| formula | space group | functional | highest vibration at Γ, with the longitudinal shift [cm⁻¹] |
|---|---|---|---|
| BaMn2P2 | I4/mmm, No. 139 | r2SCAN, with HSE06's ε∞ | 334 |
| GdAlO3 perovskite | Pnma | r2SCAN, with HSE06's ε∞ | 754 |
| Gd2ZrO5 | Cmcm, No. 63 | r2SCAN, with HSE06's ε∞ | 758 |
| GdTaO4 | C2/c, No. 15 | r2SCAN, with HSE06's ε∞ | 828 |